Simulation summary

LDA predicts that Cr$_3$MnSi$_4$ (space group No. 146) (biaxially strained by +1.6% in the (0001) plane) has a DOS near E$_F$ (about ±0.2 eV) of 1.099 states/eV per atom, a spin polarisation near the Fermi level of 5.23 %, a maximum atom-resolved spin moment of 0.374 μ_B, a strain energy of 7.434 meV per atom and a half-trace of the in-plane stress tensor (compression negative) of 6.731 GPa. PBEsol gives GaAlN2 (space group P4/mmm) (+1.6% biaxial strain in the (001) plane) a strain along the (001) plane normal of -1.343 %. MACE-MPA-0+D3(BJ) (machine-learned potential) predicts that Sc$_2$GeSiO$_7$ (space group No. 8) has a volume of 12.1 A^3/atom. LDA predicts that a sheet of HfSn3S8 has a calculated smallest direct gap of 0.780 eV. PBEsol gives GeSi$_2$N$_4$ (space group No. 11) (biaxially strained by -1.2% in the (001) plane) an a-axis length of 7.673 Å, a length of lattice vector b of 2.940 Å, a c of 7.839 Å, a ρ of 3.974 g/cm^3, a mean nearest-neighbor separation of 1.748 Å and a minimum first-shell coordination distance d$_{min}$ of Si of 1.730 Å. GFN1-xTB (tight binding) predicts that ordered In$_{0.75}$Ga$_{0.25}$N (space group No. 8) (biaxially strained by +2.4% in the (100) plane) has a volume of 16.6 A^3/atom. LDA gives NiZnSn$_2$ (space group No. 164) (pressure: 5 GPa) a DOS near E$_F$ (about ±0.2 eV) of 0.346 states/eV per atom and a ⟨v$_F$⟩ of 9.534 10⁵ m/s. LDA predicts that ZrTi$_3$NbN$_5$ (space group No. 107) (biaxially strained by -1.5% in the (001) plane) has a DOS near E$_F$ (about ±0.2 eV) of 0.368 states/eV per atom.